Simulation summary

Calculations on the phosphorus interstitial in orthorhombic Si2ON2 (Cmc21, #36) with r²SCAN with HSE06 band edges (remark: a lower state may be missing; a further charge may be stable) yield a maximum stable charge state, q_max of 3 e and a lowest value of q among the stable charge states of -3 e.

With harmonic transition-state theory on optB88-vdW//rev-vdW-DF2, we obtain for Ir(C2H5)Cl2(a) → Ir(C2H4)Cl2(a) + H(a) on the Ir(111) facet (remark: the same calculation in rev-vdW-DF2 missed its lab check on barriers; further bonds break past the saddle) a lg(k_fwd/s⁻¹) at 200 °C of 12.9, a lg(k_fwd/s⁻¹) at 300 °C of 12.8, a lg(k_fwd/s⁻¹) at 400 °C of 12.8 and a lg(k_rev/s⁻¹) at 300 °C, site-normalised, unit coverages of 9.8.

Calculations on Cu on Hf's site in monoclinic HfO2 (P21/c) (in its lowest form at each charge) with hybrid DFT (HSE06) (remark: not checked against measurements) yield a defect relaxation volume in charge state -3 at EF = E_VBM of 8.6 Å^3, a relaxation volume for q = -3, EF at the CBM of 8.4 Å^3, a change in formation energy per unit tensile biaxial strain in the (001) plane for charge state -3 with the Fermi level at the valence band maximum of -234 meV/% and a strain derivative of the defect formation energy under uniaxial tension along [100], charge state -3, Fermi level at the VBM of -156 meV/%.

Calculations on an O atom (bonded to 4 In; 3.04 Å from the defect) at interstitial H (charge -1; as a hydroxyl; nearest metals In at 2.3 Å, Zn at 2.3 Å, In at 2.4 Å, In at 2.5 Å and In at 2.9 Å) in a-InZnO (In:Zn = 2:1) with HSE06 on r²SCAN geometries (remark: such values missed their lab check; a learned potential made the glass; it may ionize in a larger cell; metals trap two of the electrons, and in HSE06 such forms are almost never as stable as charge +1; includes a lasting rearrangement of the glass) yield a ¹⁷O quadrupolar coupling constant C_Q of -1.95 MHz.